Calculated properties

Within LDA, a film, in (110) orientation, of SnTi3 (thickness ~10 Å, Si replacing the outermost Sn atoms) is found to have a density of states within about 0.2 eV of the Fermi energy of 1.311 states/eV per atom and a largest local magnetic moment (spin contribution) of 0.000 Bohr magnetons.